Calculated properties

Within DFT-r2SCAN, monoclinic manganese nickel phosphide (MnNiP4) (P2/m) is found to have a lowest optical phonon at the zone centre (negative if imaginary) of 209.2 cm⁻¹.
triclinic H2InCl5 (P1) was studied in PET-OMAD-S+D3(BJ) (machine-learned potential), where its lowest optical phonon at the zone centre (negative if imaginary) equals 50.30 cm⁻¹.
3R-CuYO2 ((11-20) biaxial strain, ε = +2%) was studied in DFT-PBEsol, where its lowest optical phonon at the zone centre (negative if imaginary) equals 122.9 cm⁻¹, its mean electronic relative permittivity equals 5.015 and its long-wavelength refractive index (mean over directions) equals 2.239.
Within DFT-r2SCAN, Ga4AlBN6 (R3) (-2% uniaxial strain along [0001]) is found to have a lowest optical phonon at the zone centre (negative if imaginary) of 166.9 cm⁻¹, a mean electronic relative permittivity of 5.126, a long-wavelength refractive index (mean over directions) of 2.264 and a birefringence (extraordinary less ordinary index) of 0.035.
Within DFT-PBEsol, cubic magnesium nickel antimonide (MgNi4Sb) (F-43m) is found to have a lowest optical phonon at the zone centre (negative if imaginary) of 30.09 cm⁻¹.
Within PET-OMAD-S (machine-learned potential), orthorhombic intermetallic RuAl5 (Pmmm) is found to have a lowest optical phonon at the zone centre (negative if imaginary) of 126.1 cm⁻¹.
monoclinic CsO2Cl (C2/c) was studied in DFT-HSE06, where its lowest optical phonon at the zone centre (negative if imaginary) equals 22.41 cm⁻¹.
Within PET-OMAD-S (machine-learned potential), tetragonal intermetallic YPt2Zn (I4/mmm) is found to have a lowest optical phonon at the zone centre (negative if imaginary) of 83.20 cm⁻¹.
Within DFT-PBEsol, tetragonal intermetallic HfRh2Ni (P4/mmm) is found to have a lowest optical phonon at the zone centre (negative if imaginary) of 137.3 cm⁻¹.
tetragonal intermetallic SrMn2Bi2 (I4/mmm) (at 0.5 gigapascals) was studied in SevenNet-l3i5 (machine-learned potential) (remark: doubtful: it relaxed to a cell whose proportions differ from the given one's by over 8%), where its lowest optical phonon at the zone centre (negative if imaginary) equals -38.47 cm⁻¹.
1T-PtS2 ((10-10) biaxial strain, ε = +1.5%) was studied in optB88-vdW, where its lowest optical phonon at the zone centre (negative if imaginary) equals 280.5 cm⁻¹.
Within DFT-PBEsol, cubic intermetallic TiNiCoAl (F-43m) (at 8 gigapascals) is found to have a lowest optical phonon at the zone centre (negative if imaginary) of 175.1 cm⁻¹.